DFT results

* cotunnite (lead dichloride) [Pnma, #62], neutral V_Cl (4-fold site), 24-atom cell, Cl-rich: r2SCAN+rVV10 (remark: doubtful: it includes the strain energy of another functional's geometry) defect formation energy 3.48 eV
* WC-type niobium mononitride [P-6m2, #187], neutral V_Nb, 36-atom cell, Nb-rich: SevenNet-l3i5 (machine-learned potential) defect formation energy 3.90 eV
* Sc3InN4 [I4/mmm], neutral Sc vacancy (site 2 of 2), 32-atom cell, from the pure elements: PBEsol defect formation energy 9.52 eV
* SnPtTe4 [P2/m], neutral Sn vacancy, 24-atom cell, from the pure elements: PBE+D3(BJ) defect formation energy 1.41 eV
* carborundum (SiC) [I-4m2, #119], neutral V_C, under +1% of biaxial strain in the (001) plane, 32-atom cell, Si-rich: PBEsol defect formation energy 4.05 eV
* MgZnSe2 [R3m], neutral Zn interstitial, 28-atom cell, from the pure elements: SevenNet-l3i5 (machine-learned potential) defect formation energy 1.69 eV
* ordered GaSe0.625S0.375 [P3m1, #156], neutral Ga_i, 48-atom cell, from the pure elements: rVV10 (remark: doubtful: it includes the strain energy of another functional's geometry) defect formation energy 1.65 eV
* ordered Ga0.5Sc0.5N [P-4m2, #115], neutral V_N, 32-atom cell, from the pure elements: PBE defect formation energy 2.76 eV